Calculated properties

According to r2SCAN+rVV10, In2S3 (P61) (at 600 K) has a median heat-carrier MFP of 33 nm, a median phonon group velocity (heat-carrying modes) of 1.7 km/s and a median phonon lifetime (heat-carrying modes) of 18 ps.
At the r2SCAN+U level, monoclinic Mg2Ti7O15 (P2_1/m, no. 11) shows a formation enthalpy of -3.3 eV/atom.